Compound, Space group, System, Method, Electron-phonon interaction constant lambda, Mean free path of electrons at 300 K [nm]
Ru2RhNiAl4, Pmm2, -2% uniaxial strain along [100], PBEsol, 0.097, 35.36
MgZrPtAg, F-43m, -, r2SCAN, 0.708, 2.948
HfTaWMo, Pm, -, r2SCAN, 0.718, 4.376
PtNi3Ge2Si2, Amm2, -, r2SCAN, 0.304, 10.71